First-principles data

Within HSE, the (010) surface plane of IrP₂ (space group P2₁/c, no. 14) (14.5-Å-thick slab) is found to have an electron affinity of 4.95 eV.

A neutral Na-site vacancy in H₄Na₂Ni (space group I4/mmm, no. 139) (35-site supercell) was studied in r²SCAN, where its mean outward shift of the defect site's first shell of neighbours equals 0.032 Å and its largest shift of a host atom equals 0.126 Å.

A neutral Si vacancy in SrIr2Si2 (space group I4/mmm) (45-atom cell) was studied in HSE, where its density of states within about 0.4 eV of the Fermi level equals 0.254 states/eV per atom.

Within rev-vdW-DF2, the (010) surface of VCr5 (space group Cmmm) (18.0 Å film) is found to have a work function of 4.99 eV.